DFT results

When a C atom (in C3H6O; bonded to 3 H and C; C-C 1.52 Å) of reacted acetone (inserted into a surface Si-O bond) on non-crystalline SiO2 carrying 4.1 fluorine atoms per nm² of surface (adsorbed at a surface density of 0.69 × 10¹⁴ per cm²) is calculated with PBEsol ΔSCF on r2SCAN+rVV10 geometries (remark: not checked against measurements; one small patch, and a learned potential made the glass; the surface is metastable, as it has a lower form; other products may be lower), the core-level C 1s binding-energy shift (relative to C bonded to 3 H and C in gaseous acetone) is -0.33 eV.